Simulation summary

Formula  System  Method  Remark  Result  expt.
a-HfO₁.₇₁N₀.₁₉/Si  -  r²SCAN with hybrid band edges  a learned potential made the glass; this method failed its lab check  electron barrier 1.387 eV; hole barrier 2.792 eV  -
Ni₂B(110) [I4/mcm] contact to GeO₂(100) [P4₂/mnm]  -  r²SCAN+rVV10 with HSE06 band edges  this method failed a lab check: a barrier's change between two metals on one substrate  electron barrier 0.43 eV; hole barrier 3.32 eV  -
amorphous Ca0.8Ti0.2O1.2 on 4H-SiC  -  r²SCAN with hybrid band edges  a learned potential made the glass; this method failed a lab check: barrier for electrons  electron barrier -0.492 eV  -
P63mc MoN(10-10) on F-43m NbFeSb(100)  -  r²SCAN+rVV10 with HSE06 band edges  this method failed a lab check: a barrier's change between two metals on one substrate  electron barrier 0.72 eV; hole barrier 0.53 eV  -
WN(0001) [P6̄m2] contact to InF₃(011̄2) [R3̄c]  -  r²SCAN+rVV10 with HSE06 band edges  this method failed a lab check: a barrier's change between two metals on one substrate  electron barrier 0.99 eV; hole barrier 5.44 eV  -
Mo(100)–monolayer PtS₂ interface  -  r²SCAN+rVV10 with HSE06 band edges  the sheet didn't stay whole; this method failed a lab check: a barrier's change between two contacts, against spectra  electron barrier 1.575 eV; hole barrier 1.076 eV  -
Sm(0001) [P6₃/mmc] contact to ZnTe(110) [F4̄3m]  -  r²SCAN+rVV10 with HSE06 band edges  this method failed a lab check: a barrier's change between two metals on one substrate; 4f levels left out  electron barrier 0.81 eV; hole barrier 1.22 eV  -
RhSi in contact with Si(110)  -  r²SCAN with HSE06 band edges  this method failed its lab check  electron barrier 0.65 eV; hole barrier 0.46 eV  RhSi on Si: Schottky barrier for electrons 0.74 eV (n-type Si), Schottky barrier for holes 0.33 eV (p-type)
film of Cu(111) on HfO₂(111) (baddeleyite type)  -  r²SCAN+rVV10 with HSE06 band edges  -  electron barrier 1.81 eV  -
YIn₃ in contact with InAlP₂(001)  -  r²SCAN with HSE06 band edges  this method failed its lab check  electron barrier 0.65 eV; hole barrier 1.58 eV  -
Ti₂O(011̄1) [P3̄m1] contact to AlInN₂(100) [Pmc2₁] [wurtzite (11-20)]  -  r²SCAN+rVV10 with HSE06 band edges  this method failed a lab check: a barrier's change between two metals on one substrate  electron barrier 0.37 eV; hole barrier 2.15 eV  -
film of Co(0001) on litharge-structured PbO(001)  -  r²SCAN+rVV10 with HSE06 band edges  -  electron barrier 0.64 eV  -
monolayer GaSe on TiTe2  -  r²SCAN+rVV10 with HSE06 band edges  this method failed a lab check: a barrier's change between two contacts, against spectra  electron barrier 1.547 eV; hole barrier 1.441 eV  -
Si→Sb substitution at the NiSi(212)/Si(001) junction interface  1.69×10¹⁴ cm⁻²  HSE06  a lone dopant may differ; an idealized interface; the same calculation in r2SCAN failed its lab check  electron barrier 0.54 eV; hole barrier 0.61 eV  -
Mo(100) [Im3̄m] contact to CuAlTe₂(001) [I4̄2d]  -  r²SCAN+rVV10 with HSE06 band edges  this method failed a lab check: a barrier's change between two metals on one substrate  electron barrier 1.79 eV; hole barrier 0.32 eV  -
YGa2 on InGaP2(110)  -  r²SCAN with HSE06 band edges  this method failed its lab check  electron barrier 0.54 eV; hole barrier 1.20 eV  -